HSE06 gives SrMn2Sb2 (P-3m1, trigonal) ((0001) biaxial strain, ε = +1%) (remark: not the ground state; doubtful: it relaxed to a cell whose proportions differ from the given one's by over 8%) a largest on-site spin moment of 4.707 Bohr magnetons, a strain-induced change in total energy of 1.809 meV per atom and an average in-plane stress (tensile positive) of 0.950 GPa.
HSE06 predicts that Fr2MoOBr5 (I4mm, tetragonal) has a largest on-site spin moment of 0.480 Bohr magnetons.
HISS predicts that Cu3Au-type MnNi3 (+1% axial strain in the [001] direction) has a largest on-site spin moment of 4.063 Bohr magnetons. Experimentally, unstrained MnNi3 (Pm-3m) has an ordered moment of 3.18 μB (for Mn, ordered alloy, average Mn moment).
r2SCAN+rVV10 gives tetragonal copper nitroprusside (FeCuC5N6O) ((001) biaxial strain, ε = +1.2%) a largest on-site spin moment of 0.739 Bohr magnetons, a strain-induced change in total energy of 3.002 meV per atom and an average in-plane stress (tensile positive) of 2.008 GPa.